Calculations on Sr6SnO8 (Fm-3m) with HSE06 yield a mean electron mass of 0.40 electron masses.

With HSE06, we obtain for Li₂SiSe₂S (Cmc2₁, #36) a mean electron mass of 0.52 electron masses.

Calculations on Ca3SO6 (R-3) with TASK yield a mean electron mass of 0.89 electron masses.

Calculations on trippkeite CuAs₂O₄ (-0.75% biaxial strain in the (110) plane) with rev-vdW-DF2 (remark: doubtful) yield a mean electron mass of 2.57 electron masses.

Calculations on cubic perovskite CsPbBr₃ (-4.5% uniaxial strain along [001], other dimensions held) with PBEsol yield a mean electron mass of 0.17 electron masses.

Calculations on Mg₆Te₅Se (C2/m, #12) (+3.6% shear strain between [001] and [010]) with HSE06 yield a mean electron mass of 0.23 electron masses.

Calculations on C₈H₄N₂S₂ (P2₁/c, #14) with optPBE-vdW (remark: doubtful) yield a mean electron mass of 4.32 electron masses.

With HSE06, we obtain for FrAgSnCl₂F₄ (C2, #5) (+1.6% biaxial strain in the (001) plane) a mean electron mass of 0.58 electron masses.

With r2SCAN+D3(BJ), we obtain for C₃H₆N₁₀O₃ (P1, #1) (at 2 GPa) (remark: doubtful) a mean electron mass of 5.00 electron masses.

Calculations on C₂₄H₁₆ (P2₁, #4) (at 8 GPa) with HISS yield a mean electron mass of 1.02 electron masses.

With r2SCAN, we obtain for La₂OSeF₂ (R3̄m, #166) a mean electron mass of 1.43 electron masses.

Calculations on Kr (P63/mmc) (+2% uniaxial strain along [1-100]) with TASK yield a mean electron mass of 0.54 electron masses. As measured, unstrained Kr (solid, Fm-3m) has an electron mass of 0.5 m_e (from Wannier series of methyl iodide impurity, impurity absorption spectra).

With LDA, we obtain for MgLa₂Te₄ (R3̄m, #166) a mean electron mass of 0.55 electron masses.

With r2SCAN, we obtain for KNiO6I (P312) (+2.4% uniaxial strain along [0001], other dimensions held) (remark: doubtful) a mean electron mass of 4.12 electron masses.

With PBEsol, we obtain for Sc₆WO₁₂ (R3̄, #148) (+1% uniaxial strain along [1-100]) (remark: doubtful) a mean electron mass of 4.06 electron masses.

With r2SCAN, we obtain for LiZn₂ScO₄ (Ama2, #40) a mean electron mass of 0.43 electron masses.

Calculations on Y₂SnTe₄ (P1, #1) (P1 order) with PBEsol yield a mean electron mass of 0.59 electron masses.

With PBEsol, we obtain for InGa₃Al₂N₆ (R3, #146) a mean electron mass of 0.20 electron masses.

With PBEsol, we obtain for BaRhO6Br (P312) (remark: doubtful: two programs disagree under PBEsol) a mean electron mass of 2.69 electron masses.

With LDA, we obtain for Ba₂BiSbO₆ (R3̄, #148) a mean electron mass of 0.36 electron masses.

With r2SCAN, we obtain for ordered Mg₀.₂₅Cd₀.₂₅Hg₀.₅Se (P1̄, #2) (-2.4% biaxial strain in the (010) plane) a mean electron mass of 0.32 electron masses.

Calculations on Pb₄ZnSeTe₄ (I4/mmm, #139) with r2SCAN yield a mean electron mass of 0.25 electron masses.

Calculations on ordered Al₂Sn₀.₅Ge₀.₅Te (I4̄, #82) (+2.4% uniaxial strain along [110]) with HSE06 yield a mean electron mass of 0.21 electron masses.

Calculations on SrSnO3 (Imma) with PBEsol+D3(BJ) yield a mean electron mass of 0.35 electron masses.

Calculations on Al₃VO₇ (R3m, #160) with PBEsol (remark: doubtful) yield a mean electron mass of 5.36 electron masses.

With PBEsol, we obtain for SrLa₂Te₂F₄ (I4/mmm, #139) a mean electron mass of 0.44 electron masses.

Calculations on NaCdI₃ (R3̄, #148) (+1% biaxial strain in the (0001) plane) with PBEsol yield a mean electron mass of 0.25 electron masses.

Calculations on C₆Cl₂N₄S₂ (P2₁/c, #14) (at 2 GPa) with rVV10 yield a mean electron mass of 1.46 electron masses.

With AK13, we obtain for alpha-cristobalite GeO₂ (P4₁2₁2, #92) (+0.8% biaxial strain in the (100) plane) a mean electron mass of 0.67 electron masses.

With r2SCAN, we obtain for Sr₂ZnPBi (P2₁/m, #11) a mean electron mass of 0.53 electron masses.

With r2SCAN, we obtain for KBiSSe (Cm, #8) a mean electron mass of 0.24 electron masses.

Calculations on C₆N₆Se₃ (P2₁, #4) (at 2 GPa) with r2SCAN+D3(BJ) yield a mean electron mass of 1.67 electron masses.